DFT results

| Crystal | System | Theory | Remark | Result |
|---|---|---|---|---|
| β-ZrF4 (100) surface | reaction Zr(dmae)3* + F* → Zr vacancy + ZrF(dmae)3(g) (dmae = 2-dimethylaminoethoxide) at a top Zr atom (originally bonded to 6 F), 1.54 nm² cell | ωB97M-V//r²SCAN+rVV10 | not checked against measurements; a state may be metastable | energy cost of releasing the etch product from the surface into the gas phase 4.37 eV |
| amorphous ternary oxide containing indium and gallium in a mole ratio of 3 to 1 | Ga atom (bonded to 5 O at 1.88 to 1.99 Å), defect-free, quenched sample 8 | LAK on r²SCAN geometries | such values missed their lab check; a learned potential made the glass; the sign means little, as η is near 1 | gallium-71 quadrupolar coupling C_Q 14.1 MHz |